## wurtzite GaN (space group P6$_3$mc, #186), $\mathrm{Al_{Ga}}$–$\mathrm{N_{i}}$, charge +2, spin 1/2, about C1 symmetry, nucleus: Ga with 4 N at 1.88 to 2.12 Å, 2.62 Å from the atom with the most spin
HSE06 results
quadrupole coupling eQVzz/h of ⁶⁹Ga: 80.9 MHz
field-gradient asymmetry η: 0.07
net spin on the atom (in its Voronoi cell): 0.021 electrons
net s spin on the atom (in its PAW sphere): 0.002 electrons
net p spin on the atom (in its PAW sphere): 0.015 electrons
net d spin on the atom (in its PAW sphere): 0.006 electrons

## face-centered cubic Al, $\mathrm{Fe_{Al}}$ defect
RPBE results
remark: the same calculation in PBEsol missed its lab check
isotropic principal value of the elastic dipole (positive if it expands the crystal): -5.5 eV

## amorphous InGaZnO_x (In/Ga/Zn molar ratio 4/2/3), O atom (bonded to 1 In, 1 Ga and 2 Zn; to 1 Ga and 2 Zn without the defect; 2.69 Å from the defect) at interstitial H (charge -1; as a hydroxyl; nearest metals Zn at 2.3 Å, Ga at 2.3 Å, Zn at 2.6 Å, Zn at 2.7 Å and In at 2.7 Å)
r2SCAN results
remark: such values missed their lab check; a learned potential made the glass; metals trap two of the electrons, and in HSE06 such forms are almost never as stable as charge +1
quadrupole coupling C_Q of ¹⁷O: 2.37 MHz
field-gradient asymmetry η: 0.13

## bare Co(0001), reaction Ru(tmm)(CO)3 → Ru(tmm)(CO)2* + CO* (Ru(tmm)(CO)3 = tricarbonyl(trimethylenemethane)ruthenium) at a full inhibitor layer of ethanol (bound by EtOH → C2H5O* + ½ H2; 5.4 per nm²), less one molecule per cell,, 1.47 nm² cell
optB88-vdW//r2SCAN+rVV10 results
remark: not checked against measurements; the reference layer relaxed to a lower form
reaction energy (from the separated reactants to the adsorbed products): -0.29 eV

## wurtzite CoO(0001) with 5.7 bridging OH per nm² (a model of native cobalt oxide), reaction Ru(EtCp)2 → C14H17Ru* + H* (by C-H scission, and then H2O leaves to the gas, taking the surface's OH with it; Ru(EtCp)2 = bis(ethylcyclopentadienyl)ruthenium), 1.40 nm² supercell, gas pressure 10 Pa
transition-state theory on optB88-vdW//r2SCAN+rVV10 results
remark: r2SCAN+rVV10 missed its lab check on sticking probabilities; an approximate top, which may be no true saddle; an upper limit; other bonds change too; this method nearly closes the oxide's gap
log10 of the net rate per site in s⁻¹, ignoring competing reactions (150 °C): -0.3
log10 of the net rate per site in s⁻¹, ignoring competing reactions (250 °C): 0.3
log10 of the net rate per site in s⁻¹, ignoring competing reactions (350 °C): 0.6
log10 of the net rate per site in s⁻¹, ignoring competing reactions (450 °C): 0.7

## the Σ59 (7-13)[11-2] symmetric tilt grain boundary in fcc Au
RPBE results
remark: not checked against measurements; a lower structure may exist
work of separation: 0.99 J/m²

## CH$_3$C(N)NCO* → CH$_3$CN* + NCO* on Cu(111)
RPBE//rev-vdW-DF2 results
remark: not checked against measurements
reaction energy (each species adsorbed separately): -0.23 eV

## SiCH₃* + H* → CH₄* + Si* on the silicon-terminated (111) surface of NiSi₂
RPBE//rev-vdW-DF2 results
remark: not checked against measurements
reaction energy (each species adsorbed separately): -0.20 eV

## tetragonal rutile SnO$_2$, $\mathrm{Zr_{Sn}}$ defect
HSE06 results
remark: a further charge may be stable
only stable charge: 0.00 e

## cubic Pt$_3$Bi$_2$S$_2$ (space group I2$_1$3, #199), r2SCAN-relaxed structure
HSE06 + Boltzmann transport with a constant relaxation time results
remark: the same calculation in r2SCAN missed its lab check on Hall coefficients for a constant mean free path
ordinary weak-field Hall coefficient at 295 K (negative if electron-like): 11.6 ×10⁻¹⁰ m³/C

## gaseous RhHCl⁻, triplet, anion of: chlorohydridorhodium
ωB97X-D3(BJ) results
Hirshfeld charge on the Rh atom: -0.12 e
Hirshfeld charge on the H atom: -0.28 e
Hirshfeld charge on the Cl atom: -0.60 e
Hirshfeld spin population on the Rh atom: 1.98
Hirshfeld spin population on the H atom: 0.01
Hirshfeld spin population on the Cl atom: 0.01

## gaseous InMe3(SMe2), name: (dimethyl sulfide)trimethylindium
ωB97M-V//ωB97X-D3(BJ) results
remark: not checked against measurements; the ion is at best metastable; a dipole-bound anion wouldn't show in this basis
adiabatic electron affinity (the anion is in loosely held pieces): -0.09 eV

## gaseous Ru(allyl)I(CO)⁺, doublet, cation of: (allyl)(carbonyl)iodoruthenium
ωB97X-D3(BJ) results
Hirshfeld charge on the Ru atom: 0.53 e
Hirshfeld charge on the allyl ligand: 0.30 e
Hirshfeld charge on the I atom: 0.08 e
Hirshfeld charge on the carbonyl ligand: 0.09 e
Hirshfeld spin population on the Ru atom: 0.71
Hirshfeld spin population on the allyl ligand: 0.02

## As substituting for Si at the coincidence interface of C54 TiSi2(001) with Ta-terminated WC-type TaN(0001), a single solute atom per 1.38 nm², 7:19 in-plane cell ratio, misoriented by 4.2°, TaN strained -1.2%/-1.8%, shortest axis taken as a and longest as c
RPBE results
remark: the same calculation in r2SCAN missed its lab check; an idealized interface, with no sites tried inside the TaN; the conductor would break within itself first
Rice-Wang change in the work of separation per solute atom (negative if embrittling) (solute on the TaN fracture surface): -1.58 eV

## gas-phase protolysis IrCp(CO)2 + HCl → IrCl(CO)2 + CpH
CCSD(T)//ωB97X-D3(BJ) results
remark: the same calculation in ωB97M-V missed its lab check on transition metals' reaction enthalpies
reaction enthalpy at 298 K: 107.2 kJ/mol

## amorphous SiO$_2$ surface bearing 4.1 OH groups per nm², tricarbonyl(trimethylenemethane)ruthenium adsorbed on a full inhibitor layer of tris(dimethylamino)(methyl)silane (bound by SiMe(NMe2)3 + H* → SiC5H15N2* + C2H7N; 1.4 per nm²), supercell area of 1.45 nm²
r2SCAN+rVV10 results
remark: one patch of a glass that a learned potential made; the slab has a lower form
shortest distance from the molecule's H to the surface's Si: 2.98 Å
height of the precursor's Ru above the undisturbed layer's top heavy atom: 0.8 Å
net Bader charge of the adsorbed molecule: -0.01 e